Calculated properties

PBE0@PBE gives rhombohedral Ge2SiN4 (R3m) a theoretical direct band gap of 3.762 eV.